Calculated properties

YThH$_{4}$ (I4$_{1}$/amd) by DFT (PBEsol) => crystal density 7.27 g/cc, energy above the convex hull of competing phases 1 meV/atom, density of states at the Fermi level 0.23 per eV per atom
RhPtSb (Pnma) by r2SCAN+rVV10 => K$_{0}$ 182 GPa
Li4FeH6 (R-3c) by hybrid DFT (HSE06) => calculated bandgap 3.89 eV
(As2)(S6)2(As4O6)2 (R-3m) by HSE06+D3 => calculated direct band gap 2.93 eV, crystal density 3.18 g/cc, energy above the convex hull of competing phases 141 meV/atom
NiIr$_{2}$Sn$_{3}$ (P$\bar{6}$m2) by DFT (r2SCAN) => V/N 17.8 A^3/atom
ZrTaONS$_{2}$ (P2$_{1}$) by DFT (r2SCAN) => heat of formation -1.94 eV/atom
LaBiThO$_{2}$ (I4mm) by hybrid DFT (HSE06) => calculated direct band gap 1.05 eV, crystal density 9.36 g/cc, energy above the convex hull of competing phases 73 meV/atom
ordered Hg$_{0.5}$Cd$_{0.5}$As$_{0.5}$P$_{1.5}$ (C2) by hybrid DFT (HSE06) => calculated bandgap 0.95 eV
ReRuB4 (P-6m2) by time-dependent r2SCAN => energy loss at the strongest EEL peak by time-dependent density functional theory 27.4 eV
Ca$_{3}$SnTe$_{4}$ (Pm$\bar{3}$m) by r2SCAN+rVV10 => K$_{0}$ 44 GPa
Na6Tl(N3)7 (R-3) by hybrid DFT (HSE06) => calculated bandgap 4.77 eV
La$_{2}$BiTh$_{2}$O$_{3}$NTe (Pm), temperature: 300 by DFT (r2SCAN) => κ$_{L}$ along c at 300 K (r2SCAN-BTE) 1.91 W/(m K)
orthorhombic MgSiN2 (Pna21), (100) surface by DFT (r2SCAN) => ionization potential (IP) 4.91 eV
RbNa$_{2}$Bi (Fm$\bar{3}$m) by r2SCAN+rVV10, quasi-harmonic to first order => mean linear thermal expansion coefficient at 300 K from r2SCAN 37.7 ×10⁻⁶ K⁻¹, Grüneisen γ (300 K, r²SCAN) 1.62, thermal pressure coefficient αK_T at 300 K calculated with r²SCAN 2.08 MPa/K
CdSbAs (I2$_{1}$2$_{1}$2$_{1}$) by r2SCANh => V/N 28.3 A^3/atom
ordered HgAs$_{1.5}$P$_{0.5}$ (P2$_{1}$2$_{1}$2$_{1}$), (1 1 2) surface by DFT (r2SCAN) (remark: may be polar) => specific surface energy 0.39 J m-2
wurtzite MgO by DFT (r2SCAN) => clamped-ion dielectric permittivity ε(∞) 2.82, frequency of the softest optical mode at the Brillouin-zone center 198 1/cm, wavenumber of the highest vibrational mode at the Brillouin zone center with TO–LO splitting 732 1/cm, average polar-mode frequency ⟨ω⟩ 490 1/cm [experiment: MgO (rocksalt, Fm-3m): electronic permittivity = 2.94]
rutile MgF2 (P42/mnm) by r2SCAN+rVV10 => net magnetic moment μ 0.00 μB/atom
PaTcGe (Pnma) by DFT (r2SCAN) => transport spin polarization (negative if minority spins dominate) 0.00 %, ω$_{p}$,min over all directions 1.33 eV, largest principal plasma frequency 1.97 eV, ρλ 51.4 10⁻¹⁶ Ω m², best-axis ρλ product 36.0 10⁻¹⁶ Ω m², (ρλ)_max (worst axis) 74.8 10⁻¹⁶ Ω m²
Al1 Bi2 Cs3(100) surface (P2$_1$/c) by r2SCAN+rVV10 => ionization potential (IP) 1.89 eV
CuZn$_{2}$AlSe$_{4}$ (I$\bar{4}$2m) by DD-RSH-CAM with spin-orbit coupling => calculated bandgap 2.91 eV
ordered Sn$_{0.5}$Ge$_{0.5}$O$_{2}$ (I4$_{1}$md) by DFT (r2SCAN) => crystal density 6.60 g/cc, energy above the convex hull of competing phases 50 meV/atom, energy of cohesion 4.88 eV/atom
ZrSn$_{2}$O$_{6}$ (Pmn2$_{1}$) by DFT (r2SCAN) => crystal density 6.34 g/cc, energy above the convex hull of competing phases 23 meV/atom, energy of cohesion 5.72 eV/atom
Ag$_{2}$Cr$_{3}$Hf$_{4}$Si$_{3}$O$_{24}$ (Pnc2) by DFT (r2SCAN) => net magnetic moment μ 0.00 μB/atom